Calculated properties

formula & case & functional & result \\
\hline
solid Al(py)Br3 & molecular solid, P21/c, 4 f.u. per primitive cell & rev-vdW-DF2 & mean Al-Br bond length 2.305 Å; mean Al-N bond length 1.949 Å; shortest intermolecular Br-H contact 2.80 Å; shortest intermolecular Br-C contact 3.62 Å; shortest intermolecular Br-N contact 3.52 Å; shortest intermolecular Br-Al contact 4.27 Å \\
solid Al(C6H15N)Br3 (C6H15N has SMILES CCN(CC)CC) & molecular crystal, space group Pna21, 4 formula units per primitive cell, an ordered model of a disordered crystal & rev-vdW-DF2 & mean Al-Br bond length 2.314 Å; mean Al-N bond length 2.011 Å; shortest intermolecular Br-H contact 2.83 Å; shortest intermolecular C-H contact 2.88 Å; shortest intermolecular C-C contact 3.57 Å; shortest intermolecular Al-C contact 4.36 Å \\